r2SCAN+rVV10 gives a neutral N atom on C's site in 4H-polytype SiC(0001̄) covered by H (0.98 nm² surface cell) a Bader charge of the N atom (in the third atomic layer) of -2.38 e, a Bader charge of the N atom (in the fifth atomic layer) of -2.39 e and a Bader charge of the N atom (in the top atomic layer, without that site's H) of -2.38 e.
r2SCAN+rVV10 predicts that a N interstitial defect (Nᵢ) in sphalerite ZnTe (remark: this charge state isn't settled) has a nitrogen Bader net charge at a total defect charge of +1 of -1.14 e.